formula & symmetry & system & method & remark & result \\
\hline
Mo1 Ta1 W2(110) slab & P4mm & 6.7 Å slab & DFT-PBEsol & - & surface energy γ 3.43 J m⁻² \\
Fe5 Pt3 & Cmmm & Ga at the Pt position ($\mathrm{Ga_{Pt}}$) (next to 8 Fe and 4 Pt), substitution level 1/12 & r2SCAN+rVV10 & - & substitution energy -0.11 eV \\
Au3 Sc3 Sn2 Zn1 & Amm2 & - & optB88-vdW & doubtful: it includes the strain energy of another functional's geometry & energy of mixing ΔE$_{mix}$ (reference states: ScAuSn and ScAuZn, both in space group P-62m) -38.32 meV/atom \\
Ga3 In1 S2 Se2 & P-3m1 & Al at the Ga position ($\mathrm{Al_{Ga}}$) (next to 1 Ga and 3 Se), substitution level 1/18 & MS-PBEl & doubtful: it includes the strain energy of another functional's geometry & substitution energy -0.45 eV \\